Cu2ZnSnSe3S (Cm) by LDA => calculated band gap 0.00 eV [expt.: Cu2ZnSn(S0.25Se0.75)4 (alloy, kesterite, I-4): optical gap 1.1 eV (film, solar cell absorber, S/(S+Se) ratio by EDS, external quantum efficiency)]
Co2CdGe2 (P-3m1, #164) by GGA-PBEsol => heat of formation -0.03 eV/atom
Ba2AsI (R3m, #160) by GGA-PBEsol (remark: without LO-TO splitting) => highest Γ-point phonon frequency 144 1/cm
BaMg4Ge2Si (P4/mmm, #123) by LDA (VWN)+SOC => D(E) averaged from about 0.2 eV below to about 0.2 eV above EF 0.194 states/eV per atom
BaCa3Ir2Ag2N2 (Fmmm) by GGA-PBEsol => cell volume per atom 20.2 Å³ per atom
NaScTe2 (P63/mmc, #194) by r²SCAN => cell volume per atom 29.5 Å³ per atom
InBNP (R3m, #160), at p = 15 GPa by PET-OMAD-S (machine-learned potential) (remark: without LO-TO splitting) => highest Γ-point phonon frequency 1003 1/cm
Cd5ZnS5Se (P3m1) by Stillinger-Weber (force field) => single-crystal elastic constant C44 37.33 GPa, Poisson's ratio (Voigt–Reuss–Hill average) 0.237, polycrystalline longitudinal sound velocity 4.899 km s⁻¹, polycrystalline transverse sound velocity 2.877 km s⁻¹, θD from the mean sound velocity 326.9 K